Simulation summary

bare Ru(0001), surface Ru atom (bonded to 9 Ru, and to Hf of the adsorbate; 0.1 Å above the adsorbate-free surface's top heavy atom) beside intact adsorbed Hf(MeCp)2Me(OMe), coverage 0.63 per nm² / r2SCAN ΔSCF on r2SCAN+rVV10 geometries (remark: its lab check passed, but had no case like this; partly dissociated, with a bond stretched by over 18%; at best metastable, as a reacted form is lower) / core-level Ru 3d5/2 binding energy (from the Fermi level, calibrated to one measured line): 279.62 eV / core-level Ru 3d5/2 binding-energy shift (relative to the substrate's own line): -0.38 eV / initial-state part of the Ru 3d5/2 shift (relative to the substrate's own line): -0.30 eV / final-state (screening) part of the Ru 3d5/2 shift (relative to the substrate's own line): -0.08 eV